Compound, Symmetry, Method, Result
tetragonal CeLuCu2O2Te2, P4mm, DFT (r2SCAN), mean atomic volume 19.0 Å3/atom
Li6CrO5Br, I-4m2, r2SCAN+U, magnetisation μ0M 0.078 T